1. freestanding ZrO2 membrane with (101) faces and 6 cation layers, derived from the tetragonal P42/nmc polymorph, indexed on a 3.6 × 3.6 × 5.2 Å cell, bare, doped with 1 Al for Zr and 1 F for O per 45 Å² cell, dopants in the middle layers: PBEsol on r2SCAN+rVV10 geometries (remark: not checked against measurements) solution energy per aluminium atom from corundum and HF, releasing monoclinic ZrO2 and H2O 0.234 eV per Al, magnitude of the change in the vacuum-level step ΔE_vac due to doping 0.04 eV
2. unsupported (101) thin film of I41/amd anatase TiO2 with a thickness of 6 metal-atom layers, 2×1 cell, bare faces, 1 aluminum in place of titanium and 1 fluorine in place of oxygen per 39 Å² cell, dopants in the second cation layer: one-shot HSE06 on r2SCAN+rVV10 orbitals and geometries (remark: not checked against measurements) solution energy (taking up corundum and HF and giving off rutile TiO2 and H2O) -0.277 eV per Al
3. freestanding HfO2 membrane with (101) faces and 6 cation layers, derived from the tetragonal P42/nmc polymorph, indexed on a 3.6 × 3.6 × 5.2 Å cell, with 2 H2O taken up on each face, doped with 1 Al for Hf and 1 interstitial H per 45 Å² cell, dopants in the outermost cation layer at the face with the lower vacuum level before doping: one-shot HSE06 on r2SCAN+rVV10 orbitals and geometries (remark: not checked against measurements; the doped film is only metastable) E_sol (from α-Al2O3 and H2O, releasing m-HfO2) -0.628 eV per Al